Simulation summary

ordered MoS1.5Se0.5 in Pmm2, no. 25, +1.2% biaxial strain in the (010) plane
functional: GFN1-xTB (tight binding)
remark: doubtful: it relaxed to a cell whose proportions differ from the given one's by over 8%
hole effective mass (harmonic mean over directions): 1.308 m0
strain energy per atom: 2.918 meV per atom
avg. in-plane stress (+ = tension): 2.059 GPa

ordered InSe0.5S0.5 in P-6m2, no. 187
functional: PBE+D3(BJ)
hole effective mass (harmonic mean over directions): 0.179 m0
modulus of rigidity (Hill average): 15.08 GPa
E_VRH: 38.45 GPa
elastic constant C11: 68.00 GPa
elastic constant C12: 22.95 GPa

fluorite-type strontium fluoride
functional: SCAN
hole effective mass (harmonic mean over directions): 2.254 m0

wurtzite cadmium telluride, +2% biaxial strain in the (0001) plane
functional: revPBE
hole effective mass (harmonic mean over directions): 0.141 m0
strain energy per atom: 5.590 meV per atom
avg. in-plane stress (+ = tension): 1.176 GPa
expt.: unstrained CdTe (F-43m): hole mass 0.63 m_e

Ga2InN3 in R3, no. 146
functional: DFT-PBE
hole effective mass (harmonic mean over directions): 0.245 m0

ZnCdMg2O4 in Pm, no. 6, -1.6% biaxial strain in the (001) plane
functional: AM05
hole effective mass (harmonic mean over directions): 0.859 m0
strain energy per atom: 2.937 meV per atom
avg. in-plane stress (+ = tension): -2.283 GPa

Cd2SSe in P3m1, +0.75% biaxial strain in the (11-20) plane
functional: DFT-PBEsol
hole effective mass (harmonic mean over directions): 0.251 m0
strain energy per atom: 0.604 meV per atom
avg. in-plane stress (+ = tension): 0.579 GPa

orthorhombic magnesium silicon nitride
functional: DFT (LDA)
hole effective mass (harmonic mean over directions): 1.387 m0

TaMo2ReS8 in Pmm2, +2% biaxial strain in the (010) plane
functional: PBE+D3(BJ)
hole effective mass (harmonic mean over directions): 0.654 m0
strain energy per atom: 11.30 meV per atom
avg. in-plane stress (+ = tension): 5.196 GPa

Al5Sb4Bi in R3m, no. 160
functional: DFT (LDA)
hole effective mass (harmonic mean over directions): 0.161 m0

Zr2SrBaO6 in Amm2, no. 38
functional: AM05
hole effective mass (harmonic mean over directions): 1.284 m0

In3AlN4 in Cm, -1.5% biaxial strain in the (001) plane
functional: DFT-PBEsol
hole effective mass (harmonic mean over directions): 0.188 m0
strain energy per atom: 4.793 meV per atom
avg. in-plane stress (+ = tension): -3.616 GPa

AlGa2As3 in P3m1, no. 156, -2.25% biaxial strain in the (0001) plane, other dimensions held
functional: rSCAN
hole effective mass (harmonic mean over directions): 0.188 m0

Li2GeMoO6 in R-3, no. 148
functional: rSCAN
hole effective mass (harmonic mean over directions): 1.970 m0

trigonal NaK3Se2O8, +1.5% uniaxial strain along [1-100]
functional: DFT (LDA)
remark: doubtful
hole effective mass (harmonic mean over directions): 4.039 m0

ScYN2 in P4/mmm
functional: DFT (r2SCAN)
hole effective mass (harmonic mean over directions): 0.364 m0